Bi5TiHf3 (space group P6_3/mcm)
functional: r2SCAN+rVV10
formation energy from the elements: 0.0 eV atom⁻¹

Sb2O6S (space group C2)
functional: GGA-PBE
formation energy from the elements: -1.3 eV atom⁻¹

Cd3Sb2 (space group P2_1/m)
functional: r2SCAN+rVV10
formation energy from the elements: 0.0 eV atom⁻¹
experiment: Cd3Sb2 (phase not stated): formation enthalpy = -4 kcal/mol

K2LiB13H16 (space group P1), non-spin-polarized
functional: r²SCAN
formation energy from the elements: -0.4 eV atom⁻¹